DFT results

cubic BeO (beryllium monoxide) (Pm-3n) by Tersoff (force field) -> minimum optical phonon frequency ω_min at the Γ point (imaginary modes negative) 256.7 cm-1
CsKRb2Mg4Sb4 (I4mm) by DFT (PBEsol) -> hole effective mass m_h* harmonically averaged over directions 0.494 m0, VRH shear modulus G 13.35 GPa, Hill-averaged Young's modulus 33.15 GPa, maximum phonon frequency at Γ (simulation cell) 261.4 cm-1, mixing energy relative to CsRbMg2Sb2 and KRbMg2Sb2 in the P4mm structure 1.239 meV per atom, isotropic Poisson ratio (VRH) 0.242
cubic F6 K1 Rb1 Zn2 (Fm-3m) by DFT (PBEsol) -> E_form -2.6 eV/atom
tetragonal Al2 As1 B1 P2 (I-4m2), [100] axis strained uniaxially by +1% by hybrid DFT (HSE06) -> theoretical min. direct gap 1.563 eV
monoclinic Co1 Ni7 Ti4 (P2/m) by PET-OMat-S (machine-learned potential) -> E_form -0.4 eV/atom
tetragonal B1 Ga3 N2 P2 (P-4m2) by hybrid DFT (HSE06) -> average electron effective mass 0.22 m0
monoclinic Al1 In1 Rb2 S4 (P2/m) by DFT (r2SCAN) -> ε(0) 12
monoclinic Ga1 In1 O8 V2 (C2/m) by DFT (PBEsol) (remark: doubtful) -> hole effective mass m_h* harmonically averaged over directions 1.875 m0